C₁₄H₁₆CuN₂O₆ (P2₁/c)
functional: DFT-HSE06
magnitude of the largest Cu magnetic moment within atomic spheres: 0.75 Bohr magnetons

CaAg3F6 (Cmmm)
functional: DFT-HSE06
magnitude of the largest Ag magnetic moment within atomic spheres: 0.55 Bohr magnetons
magnitude of the largest F magnetic moment within atomic spheres: 0.10 Bohr magnetons